Simulation summary

crystal, system, method, remark, result
a Si dangling bond (backed by two O and one Si) with added S near the interface of SiO2 on Si0.75Ge0.25(110) strained to Si, 1.4 Å into the amorphous SiO2 from interface 1, HISS, one site in one model; one charge is only metastable; a lower structure may be missing; the passivant also bonds to other atoms; the same calculation in HSE06 missed its lab check, defect transition level (0/-1) above EV of Si₀.₇₅Ge₀.₂₅ -0.20 eV
"Ge vacancy near the interface in a HfO₂/SiO₂/Si₀.₇₅Ge₀.₂₅(001) stack, Si₀.₇₅Ge₀.₂₅ strained to Si", "1.7 Å into the Si0.75Ge0.25 from interface 4, the lower (001) face of Si0.75Ge0.25 against SiO2, at a site bonded to 4 Si", HISS, one site in one model; one charge is only metastable; the defect moves or rebonds away from this site; its rebonding leaves an atom further out short of a bond; not converged with the cell's size; the same calculation in HSE06 missed its lab check, defect transition level (+2/+1) above EV of Si₀.₇₅Ge₀.₂₅ -0.29 eV
N on Si's site near the interface of pseudomorphic Si0.75Ge0.25 on Si(001), "3.7 Å into the Si from interface 1, at a site bonded to 4 Si", DFT-HSE06, one site in one model; this method missed its lab check, defect transition level (+1/0) above EV of Si₀.₇₅Ge₀.₂₅ 0.17 eV; CTL (+1/0) depth below the Si₀.₇₅Ge₀.₂₅ CBM 0.74 eV; (+1/0) charge transition level above the Si VBM 0.43 eV; energy from the +1/0 defect level up to the conduction band minimum of silicon 0.69 eV; defect transition level (0/-1) above EV of Si₀.₇₅Ge₀.₂₅ 0.62 eV; CTL (0/-1) depth below the Si₀.₇₅Ge₀.₂₅ CBM 0.29 eV